PBEsol run on PtNi2Cu3 [R-3m] finished: elastic constant C13 = 127.0 GPa, elastic constant C33 = 346.5 GPa, elastic constant C44 = 53.76 GPa, largest spin moment on one atom = 0.403 μB, Poisson's ratio (Hill average) = 0.345, longitudinal speed of sound in a polycrystal = 5.028 km/s
PBEsol run on Na2Nb2Se3S [P3m1] finished: elastic constant C13 = 36.16 GPa, elastic constant C33 = 120.6 GPa, elastic constant C44 = 37.99 GPa, Poisson's ratio (Hill average) = 0.238, longitudinal speed of sound in a polycrystal = 4.933 km/s, transverse speed of sound in a polycrystal = 2.891 km/s
PBEsol run on Sc2Ni2BiSb [R3m] finished: elastic constant C13 = 65.59 GPa, elastic constant C33 = 190.6 GPa, elastic constant C44 = 68.27 GPa, Poisson's ratio (Hill average) = 0.245
PBEsol run on MgHfZrAg [P4mm] finished: elastic constant C13 = 72.33 GPa, elastic constant C33 = 113.4 GPa, elastic constant C44 = 62.35 GPa, Poisson's ratio (Hill average) = 0.291, longitudinal speed of sound in a polycrystal = 4.079 km/s, transverse speed of sound in a polycrystal = 2.214 km/s
PBEsol run on RuCo2AlC [P4/mmm] finished: elastic constant C13 = 128.1 GPa, elastic constant C33 = 574.0 GPa, elastic constant C44 = 114.9 GPa, largest spin moment on one atom = 0.421 μB, Poisson's ratio (Hill average) = 0.270
PBEsol run on MgTl2SiTe4 [I-42m] finished: elastic constant C13 = 17.68 GPa, elastic constant C33 = 59.39 GPa, elastic constant C44 = 13.25 GPa, Poisson's ratio (Hill average) = 0.295, longitudinal speed of sound in a polycrystal = 2.545 km/s, transverse speed of sound in a polycrystal = 1.371 km/s
PBEsol run on V3Mn2Al2 [R-3m] finished: elastic constant C13 = 102.9 GPa, elastic constant C33 = 363.2 GPa, elastic constant C44 = 86.20 GPa, largest spin moment on one atom = 0.708 μB, Poisson's ratio (Hill average) = 0.276, longitudinal speed of sound in a polycrystal = 7.370 km/s
PBEsol run on SrZrPt2 [P4/mmm] finished: elastic constant C13 = 61.46 GPa, elastic constant C33 = 161.7 GPa, elastic constant C44 = 31.28 GPa, Poisson's ratio (Hill average) = 0.328, longitudinal speed of sound in a polycrystal = 3.654 km/s, transverse speed of sound in a polycrystal = 1.849 km/s
PBEsol run on Zr2VCu3 [R-3m] finished: elastic constant C13 = 90.71 GPa, elastic constant C33 = 251.4 GPa, elastic constant C44 = 60.11 GPa, highest zone-centre vibration of the computed cell = 297.4 cm⁻¹, largest spin moment on one atom = 0.880 μB, Poisson's ratio (Hill average) = 0.327
PBEsol run on LaSc2Ni [P4/mmm] finished: elastic constant C13 = 38.82 GPa, elastic constant C33 = 80.00 GPa, elastic constant C44 = 33.79 GPa, Poisson's ratio (Hill average) = 0.284, longitudinal speed of sound in a polycrystal = 4.271 km/s, transverse speed of sound in a polycrystal = 2.346 km/s
PBEsol run on La2PtAl [R3m] finished: elastic constant C13 = 32.43 GPa, elastic constant C33 = 43.98 GPa, elastic constant C44 = 40.27 GPa, Poisson's ratio (Hill average) = 0.220, longitudinal speed of sound in a polycrystal = 3.279 km/s, transverse speed of sound in a polycrystal = 1.965 km/s
PBEsol run on RhCo3Ni2 [P3m1] finished: elastic constant C13 = 139.6 GPa, elastic constant C33 = 438.7 GPa, elastic constant C44 = 89.74 GPa, largest spin moment on one atom = 1.756 μB, Poisson's ratio (Hill average) = 0.302, longitudinal speed of sound in a polycrystal = 6.264 km/s
PBEsol run on Fe2Al3 [I4/mmm] finished: elastic constant C13 = 114.9 GPa, elastic constant C33 = 223.1 GPa, elastic constant C44 = 142.2 GPa, largest spin moment on one atom = 0.122 μB, Poisson's ratio (Hill average) = 0.237, longitudinal speed of sound in a polycrystal = 7.607 km/s
PBEsol run on SrPtTeO6 [P312] finished: elastic constant C13 = 61.80 GPa, elastic constant C33 = 109.8 GPa, elastic constant C44 = 42.71 GPa, Poisson's ratio (Hill average) = 0.308, longitudinal speed of sound in a polycrystal = 5.004 km/s, transverse speed of sound in a polycrystal = 2.638 km/s
PBEsol run on Ir3Zn [P-6m2] finished: elastic constant C13 = 183.5 GPa, elastic constant C33 = 516.9 GPa, elastic constant C44 = 99.70 GPa, Poisson's ratio (Hill average) = 0.298, longitudinal speed of sound in a polycrystal = 5.071 km/s, transverse speed of sound in a polycrystal = 2.718 km/s
PBEsol run on Co2PdNi2 [I4/mmm] finished: elastic constant C13 = 177.4 GPa, elastic constant C33 = 304.0 GPa, elastic constant C44 = 145.0 GPa, largest spin moment on one atom = 1.787 μB, Poisson's ratio (Hill average) = 0.292, longitudinal speed of sound in a polycrystal = 6.064 km/s
PBEsol run on SrMg2Pt [R3m] finished: elastic constant C13 = 23.55 GPa, elastic constant C33 = 47.54 GPa, elastic constant C44 = 15.01 GPa, Poisson's ratio (Hill average) = 0.328, longitudinal speed of sound in a polycrystal = 3.411 km/s, transverse speed of sound in a polycrystal = 1.727 km/s
PBEsol run on TiV [P4/nmm] finished: elastic constant C13 = 107.6 GPa, elastic constant C33 = 197.1 GPa, elastic constant C44 = 20.90 GPa, Poisson's ratio (Hill average) = 0.386, longitudinal speed of sound in a polycrystal = 5.839 km/s, transverse speed of sound in a polycrystal = 2.516 km/s
PBEsol run on LaYGa2 [P4/mmm] finished: elastic constant C13 = 52.86 GPa, elastic constant C33 = 93.50 GPa, elastic constant C44 = 50.06 GPa, Poisson's ratio (Hill average) = 0.280, longitudinal speed of sound in a polycrystal = 4.135 km/s, transverse speed of sound in a polycrystal = 2.286 km/s
PBEsol run on NiAgCu3 [R3m] finished: elastic constant C13 = 105.1 GPa, elastic constant C33 = 269.9 GPa, elastic constant C44 = 48.34 GPa, largest spin moment on one atom = 0.180 μB, Poisson's ratio (Hill average) = 0.343, longitudinal speed of sound in a polycrystal = 4.999 km/s
PBEsol run on IrNi4 [I4/m] finished: elastic constant C13 = 206.2 GPa, elastic constant C33 = 334.4 GPa, elastic constant C44 = 155.4 GPa, largest spin moment on one atom = 0.277 μB, Poisson's ratio (Hill average) = 0.307, longitudinal speed of sound in a polycrystal = 5.619 km/s
PBEsol run on NbPdGa [I4mm] finished: elastic constant C13 = 156.5 GPa, elastic constant C33 = 251.1 GPa, elastic constant C44 = 111.8 GPa, Poisson's ratio (Hill average) = 0.319, longitudinal speed of sound in a polycrystal = 5.441 km/s, transverse speed of sound in a polycrystal = 2.804 km/s
PBEsol run on Ba3FeTa2O9 [P-3m1] finished: elastic constant C13 = 95.89 GPa, elastic constant C33 = 276.7 GPa, elastic constant C44 = 70.86 GPa, largest spin moment on one atom = 3.558 μB, Poisson's ratio (Hill average) = 0.284, longitudinal speed of sound in a polycrystal = 5.697 km/s
PBEsol run on YVGe [P4/nmm] finished: elastic constant C13 = 66.80 GPa, elastic constant C33 = 165.6 GPa, elastic constant C44 = 70.25 GPa, largest spin moment on one atom = 0.207 μB, Poisson's ratio (Hill average) = 0.291